Simulation summary

* wurtzite AlN with Mg on 8.33% of the cation sites and Ti on 8.33% of the cation sites, (0001) film at 0% biaxial strain, one quasi-random Al40Mg4Ti4N48 cell: PBEsol (remark: not checked against measurements) longitudinal sound speed along c at open circuit 9.87 km/s
* monoclinic (P21/c) ZrO2 with Gd on 12.5% of the cation sites, Ti on 6.25% of the cation sites and compensating vacancies on 3.12% of the O sites, stress-free, one quasi-random Zr26Gd4Ti2O62 cell: r2SCAN (remark: not checked against measurements; the polar phase is strongly distorted) energy relative to the polar Pca21 phase -20.2 meV per formula unit
* Rh (metallic rhodium) in Fm-3m, Hf_Rh at the ISF on the (111) plane: PBEsol on r²SCAN geometries (remark: not checked against measurements) segregation energy (on the site nearest the fault plane, negative if bound) -0.195 eV
* WC in P-6m2, Co migration by the vacancy mechanism, on W's site, paired with a vacancy of W: r2SCAN Bader charge of Co (at the transition state) 0.61 e, magnetic moment of Co (at the transition state) 1.10 μB, relaxation volume (at the transition state) -2.7 Å³, shortest Co-C distance (at the transition state) 2.16 Å, shortest Co-W distance (at the transition state) 2.77 Å
* CO* → C* + O* on Ir(111): rev-vdW-DF2 (remark: this method missed its lab check) activation barrier from the adsorbed reactant 3.12 eV, energy of the transition state relative to the gas-phase reactant 0.94 eV
* wurtzite AlN doped with Ca on 18.8% of cation sites and charge-compensated by vacancies on 6.25% of the N sites, cell and ions relaxed to zero stress, single Al₃₉Ca₉N₄₅ SQS cell: r²SCAN+rVV10 mean Born effective charge of Al (perpendicular to c) 2.51 e, mean Born effective charge of Al (along c) 2.59 e, mean Born effective charge of Ca (perpendicular to c) 2.24 e, mean Born effective charge of Ca (along c) 2.43 e, mean Born effective charge of N (perpendicular to c) -2.62 e, mean Born effective charge of N (along c) -2.73 e
* B segregated interstitially to the Σ9 (114)[1-10] STGB in bcc W, GB coverage of one B atom per 0.21 nm², uniaxial strain along the GB normal at 0 K with no lateral strain, 34-site bicrystal supercell, shortest dimension 4.5 Å, 13 Å between GBs, zero strain at the solute-free bicrystal length, positive in tension: PBEsol normal stress (at 18% strain) 45.1 GPa, normal stress (at 21% strain) 47.3 GPa
* second transition state in the aqueous cleavage of the Si-Si bond of SiH(OH)-Si on an edge of a ten-atom cage cut from silicon and capped with H, as on a (100) face (a cluster model of silicon) by HF2⁻, 3 further explicit waters, etchant at 1 mol/L, associative path; at this point: Si-Si breaks: B3LYP-D4/C-PCM (remark: the vibrations don't confirm a saddle) Si-Si distance (bond to the leaving group) 3.775 Å, magnitude of the imaginary frequency 28 cm-1
* Ti(CH3C(CH2)CH3)Br3 adsorbed on Al-terminated Al3Ti(110): rev-vdW-DF2 (remark: this method missed its lab check; some starts fell apart, so it may be short-lived) formation energy (against Ti(s), HBr(g), CH4(g) and H2(g)) -2.76 eV
* Sn-doped GaN (P63mc, 2.78% of Ga sites substituted, 1.2×10²¹ cm⁻³), neutral dopants in a periodic supercell, undoped r2SCAN lattice parameters, without SOC: HSE06 on r²SCAN geometries (remark: not checked against measurements) Fermi level above the conduction band edge 1.269 eV
* surface reaction Ni(CH₂CHCH₂)₂(ads) + O(ads) → Ni(CH₂CHCH₂)(CH₂CHCH)(ads) + OH(ads) on Ni(111): harmonic transition-state theory on optB88-vdW//rev-vdW-DF2 (remark: the same calculation in rev-vdW-DF2 missed its lab check on barriers) log10 of the forward rate constant in s⁻¹ (200 °C, per site at unit coverages) 3.1, log10 of the forward rate constant in s⁻¹ (300 °C, per site at unit coverages) 4.9, log10 of the forward rate constant in s⁻¹ (400 °C, per site at unit coverages) 6.2, log10 of the backward rate constant in s⁻¹ (300 °C, per site at unit coverages) 1.7
* the gas-phase reaction MoO2(acac)2 → MoO2(CH3C(O)CHC(CH2)O) + Hacac, Hacac: acetylacetone (enol), acac: acetylacetonate: transition-state theory on ωB97M-V//PBE0-D3(BJ) with Lindemann falloff (remark: this method missed its lab check on main-group rates; the saddle lies below the separated products) log10 of the rate constant in s⁻¹ (300 °C, in 100 Pa of N2) -4.1
* rearranged form of bare C54-TiSi2(001), after adsorbing 11.5 H per nm², 1.57 nm² surface cell: rev-vdW-DF2//r²SCAN+rVV10 (remark: a rebuilt layer, which a real surface needn't reach) work function 4.45 eV, change in work function from the unmodified surface -0.13 eV
* amorphous hydrogenated silicon carbide (a-SiC:H) containing 42 at.% hydrogen (Si₄₀C₄₄H₆₀ model), reaction Si-CH3 + NH3 → Si-NH2 + CH4 of one molecule with one Si-CH3 bond, at one 1.87 Å bond picked for a low transition state, with the attacked Si bonded to 1 H and 3 C, and the leaving C to 3 H and 1 Si at angles of 107°, 112° and 114° to the bond: PBE0-D3(BJ) on r²SCAN+rVV10 geometries (remark: barely checked against measurements; the glass is a bond-switching model; probably about 0.2 eV too low, to judge by coupled cluster on molecules) transition-state energy (relative to the free gas and the empty glass) 1.83 eV, activation barrier (from the molecule's lowest state beside the bond) 1.90 eV
* underdense amorphous InGaZnO₄ of density 5.24 g/cm³, O atom (bonded to 2 In and 1 Zn at 2.00 to 2.05 Å), undefected host, quenched structure no. 2: HSE06 on r²SCAN geometries (remark: such values missed their lab check; a learned potential made the glass) quadrupole coupling C_Q of ¹⁷O 4.77 MHz
* β-Si₃N₄(0001) with 6.0 × 10¹⁴ cm⁻² OH and 6.0 × 10¹⁴ cm⁻² NH, reaction O-H* + Hf(NO3)4 → O-Hf(NO3)3* + HNO3, A = 1.50 nm², P = 10 Pa: transition-state theory on optB88-vdW//r²SCAN+rVV10 (remark: r2SCAN+rVV10 missed its lab check on sticking probabilities; includes a surface proton's move; the slab has a lower form) log10 of the net rate per site in s⁻¹, ignoring competing reactions (150 °C) -0.9, log10 of the net rate per site in s⁻¹, ignoring competing reactions (250 °C) 2.3, log10 of the net rate per site in s⁻¹, ignoring competing reactions (350 °C) 2.9, log10 of the net rate per site in s⁻¹, ignoring competing reactions (450 °C) 2.1
* clean copper (100) surface, ordered monolayer of the phosphonic acid C18H39O3P (R-PO(OH)2 → RPO3* + H2, R = octadecyl), 4.51 × 10¹⁴ molecules/cm², 2 per cell: rev-vdW-DF2 number of gauche bonds in the tails 0 per cell, mean number of bonds to the surface 4 per molecule, mean bond length from the molecule's O to the surface's Cu 1.98 Å
* amorphous 3:1:1 indium-gallium-zinc oxide, O atom (bonded to 1 In, 2 Ga and 1 Zn at 1.94 to 2.25 Å), undefected host, quenched structure no. 1: r2SCAN (remark: such values missed their lab check; a learned potential made the glass) quadrupole coupling C_Q of ¹⁷O 1.53 MHz, field-gradient asymmetry η 0.75
* gaseous RhO2, name: rhodium dioxide: B2GP-PLYP-D3(BJ)//ωB97X-D3(BJ) (remark: not checked against measurements) vertical electron affinity 2.30 eV, adiabatic electron affinity 2.45 eV
* monoclinic hafnium dioxide, N substitutional on O neighboring interstitial H, charge +1, spin 1/2, on the O site with 3 Hf at a mean 2.08 Å, about C1 symmetry, nucleus: O with 3 Hf at 2.05 to 2.14 Å, 2.7 Å from the atom with the most spin: HSE06 (remark: this charge is never the stable one) principal ¹⁷O hyperfine value (smallest in size) -1.18 MHz, principal ¹⁷O hyperfine value (middle in size) -1.25 MHz, principal ¹⁷O hyperfine value (largest in size) -18.4 MHz, core-polarization part of the isotropic ¹⁷O hyperfine coupling 4.64 MHz
* gas-phase reaction Si(OCH3)3(CH2CH2CH3) + SiH3OH → Si(OCH3)2(OSiH3)(CH2CH2CH3) + CH3OH, second reactant: a molecular model of a lone silanol, in its smallest model; surface modeled: silica: transition-state theory with Eckart tunneling on PBE0-D3(BJ)//ωB97X-D3(BJ) (remark: not checked against measurements) log10 of the rate constant in cm³ molecule⁻¹ s⁻¹ (100 °C, high-pressure limit) -26.3, log10 of the rate constant in cm³ molecule⁻¹ s⁻¹ (200 °C, high-pressure limit) -24.2, log10 of the rate constant in cm³ molecule⁻¹ s⁻¹ (300 °C, high-pressure limit) -22.7, log10 of the rate constant in cm³ molecule⁻¹ s⁻¹ (400 °C, high-pressure limit) -21.7
* 4H-silicon carbide, In substitutional on Si, 4H polytype, charge 0, spin 1/2, on the hexagonal site of Si, about C1 symmetry, nucleus: In with 4 C at 2.10 to 2.18 Å, part of the defect, 2.18 Å from the atom with the most spin: DD-PBE0 on HSE06 geometries quadrupole coupling eQVzz/h of ¹¹⁵In 302 MHz, net spin on the atom (in its Voronoi cell) 0.042 electrons
* NiAl (nickel monoaluminide) in Pm-3m, step running parallel to [011] on Al-terminated (100) terraces, unreconstructed, one layer high, from the vicinal (2 -1 1) surface with terraces 4.0 Å wide, second lowest-energy edge termination in PBEsol at midway chemical potentials, whose least coordinated atom is Ni with 8 neighbours, with 1 fewer Al atom per period than the crystal and its terraces would have, for the Ni atom with 12 neighbours within 2.98 Å: PBEsol outward displacement from the bulk site (normal to the vicinal surface) 0.01 Å, mean change in its bond lengths from the bulk -0.5 %, centre of its occupied d states (relative to the Fermi level) -2.18 eV
* the reactant complex of the gas-phase ligand exchange Ta(CH3)3Cl2 + AlH3 → TaH(CH3)2Cl2 + AlH2(CH3), singlet: ωB97M-V//ωB97X-D3(BJ) (remark: not checked against measurements) enthalpy at 298 K relative to the separated reactants -87.5 kJ/mol
* CH₂C(CH₂)NC dissociation into CH₂CCH₂ and CN on the Ni-terminated (100) surface of δ-Ni₂Si (lattice axes b < a < c): harmonic transition-state theory on optB88-vdW//rev-vdW-DF2 (remark: the same calculation in rev-vdW-DF2 missed its lab check on barriers) log10 of the forward rate constant in s⁻¹ (200 °C) 0.5, log10 of the forward rate constant in s⁻¹ (300 °C) 2.9, log10 of the forward rate constant in s⁻¹ (400 °C) 4.5, log10 of the backward rate constant in s⁻¹ (300 °C, per site at unit coverages) 2.7
* the reaction SiF(CH3)2* → SiFCH3* + CH3* on Ru(0001): harmonic transition-state theory on rev-vdW-DF2 (remark: this method missed its lab check on barriers) log10 of the forward rate constant in s⁻¹ (200 °C) 10.5, log10 of the forward rate constant in s⁻¹ (300 °C) 10.9, log10 of the forward rate constant in s⁻¹ (400 °C) 11.1, log10 of the backward rate constant in s⁻¹ (300 °C, per site at unit coverages) 6.1
* surface-hydroxylated α-Al₂O₃(0001) with bridge-bonded OH at an areal density of 15.3 nm⁻², band of the antisymmetric C-H stretch of CH3 bonded to O (5 modes per cell) at the reacting site after the step O-H* + Hf(OMe)4 → O-Hf(OMe)3* + MeOH, cell area 1.4 nm²: PBEsol (remark: such values missed their lab check in r2SCAN+rVV10; the product may have lower forms) harmonic wavenumber (intensity-weighted mean) 2949 cm-1
* gas-phase electron-impact dissociative ionization TiF(OH)₃ + e⁻ → OH⁺ + TiF(OH)₂ + 2e⁻: CCSD(T)//ωB97X-D3(BJ) (remark: not checked against measurements) thermochemical threshold energy at 0 K 17.52 eV
* gaseous SiMe3(NHEt): PBE0-D3(BJ) Si-C distance (centre to ligand) 1.877 Å, Si-N distance (centre to ligand) 1.725 Å, intrinsic atomic orbital charge on the central Si 1.30 e, Bader charge on the central Si 2.94 e
* the gas-phase dissociation InMe2(OiPr) → InMe2 + OiPr: ωB97M-V//ωB97X-D3(BJ) (remark: not checked against measurements) bond dissociation energy at 0 K 3.45 eV
* NbRh in P4/mmm, geometry optimized at the r²SCAN level: LAK + Boltzmann transport with a constant mean free path (remark: the same calculation in r2SCAN missed its lab check; the lattice has imaginary phonons at 295 K in one or more functionals) apparent carrier density from the size of the mean Hall coefficient at 295 K 8.50 ×10²² cm⁻³, Hall mobility at 295 K per nm of mean free path 1.26 cm²/(V s)
* gas-phase electron-impact dissociative ionization Fe(CO)(NO)₂ + e⁻ → CO⁺ + Fe(NO)₂ + 2e⁻: B2GP-PLYP-D3(BJ)//ωB97X-D3(BJ) (remark: not checked against measurements) thermochemical threshold energy at 0 K 14.89 eV